Computed values

* Sn3Ge3N8 (Pm): GGA-PBE effective mass of electrons 0.14 mₑ
* hcp elemental sodium: PET-OMAD-S (machine-learned potential) lowest zone-center optical phonon frequency (negative if imaginary) 56.64 cm-1
* AgAu2N (P4/mmm), +1% biaxial strain in the (001) plane: GGA-PBEsol volume 19.2 A^3/atom
* ZnNi<sub>3</sub>O<sub>4</sub> (R-3m), ε<sub>biax</sub> = +1% in the (0001) plane: rigid-ion Morse (force field) volume 9.3 A^3/atom